DFT results

| Compound | Symmetry | Case | Theory | Remark | Result | experimental value |
|---|---|---|---|---|---|---|
| LiPbBr3 | Pm-3m | - | WC | - | directionally averaged hole effective mass (harmonic mean) 0.124 m_0 | - |
| SnPb2TeO4Br2 | Amm2, No. 38 | -1.2% biaxial strain parallel to (100) | r2SCAN+SOC | - | m_e* 0.35 m_0 | - |
| UGeSe | I4/mmm, No. 139 | +1.5% [001] uniaxial strain, lateral dimensions fixed | r2SCAN | - | magnetic moment per atom 0.70 μB/atom | - |
| ordered P2Te1.5S1.5 | Cm, No. 8 | - | LDA | - | calculated band gap 0.22 eV | - |
| InAlO3 | Pm-3m | - | MS-PBEl | doubtful | N(E) within ~0.2 eV of E_F 0.258 states/eV per atom | - |
| Ti2Ir2Co2ZnAl | P-4m2, No. 115 | - | SevenNet-0 (machine-learned potential) | - | elastic stiffness c44 61.49 GPa; ν_VRH 0.417; longitudinal sound velocity v_l (polycrystalline) 4.813 km/s; polycrystalline transverse sound velocity 1.811 km/s; Debye temperature (elastic) 255.8 K | - |
| Cd2Zn2S3Te | R3m, No. 160 | - | r2SCAN | - | mean atomic volume 24.5 A^3/atom | - |
| Pb2SnZn2Se5 | I4mm | - | r2SCAN | - | calculated minimum direct band gap 1.124 eV | - |
| Nb3MoAl2C2 | P3m1, No. 156 | - | r2SCAN | - | calculated band gap 0.00 eV | - |
| TaNb2BiO10 | Cm | at 8 GPa | r2SCAN | - | mean atomic volume 12.7 A^3/atom | - |
| Ga2B3NP4 | R3m, No. 160 | - | BLYP | - | N(E) within ~0.2 eV of E_F 0.050 states/eV per atom | - |
| YOH | F-43m, No. 216 | cell parameters taken from LaOH | HSE06 | - | calculated band gap 4.62 eV | YOH (fcc): optical gap = 3.6 eV (film, direct allowed transitions, approximate value) |
| Co2BC3 | Fmmm, No. 69 | - | PBEsol+DMFT | - | largest persistent d-electron local moment in the paramagnet 0.399 μB; maximum instantaneous local moment of a d shell 1.469 μB; effective mass enhancement 1.899 | - |
| ZrMo2SiC4 | P3m1 | - | HSE12s | - | calculated band gap 0.00 eV | - |
| B8 MgTe | - | - | MS-B86bl | doubtful: it includes the strain energy of another functional's geometry | structural energy difference relative to the P-3m1 form -7.28 meV per atom | - |
| CdSn3TeSe3 | Amm2 | - | PBEsol | - | mean atomic volume 26.5 A^3/atom | - |